DFT results

Cs3Na2Mn2F9 (No. 139)
functional: r²SCAN+U, from the elastic constants
longitudinal elastic wave velocity of the polycrystalline aggregate: 4.21 km s⁻¹
transverse elastic wave velocity v_t of the polycrystalline material: 2.21 km s⁻¹
Θ_D (elastic): 286 K

Sr3ScInSb4 (Pmn21)
functional: PET-MAD, harmonic, on a structure that the potential relaxed and DFT didn't
minimum optical mode frequency at Γ from a machine-learning force field (MLFF, imaginary modes negative): 29 cm^-1
ML-potential frequency of the top Gamma-point phonon excluding the LO shift: 247 cm^-1
minimum phonon frequency over cell-doubling q-points with a machine-learned interatomic potential (negative values denote imaginary frequencies): 16 cm^-1
imaginary soft-mode frequency from an ML potential (most negative value, 0 if none): 0 cm^-1
upper limit of the phonon spectrum predicted by an ML potential: 247 cm^-1
mean phonon frequency ⟨ω⟩ (MLIP): 113 cm^-1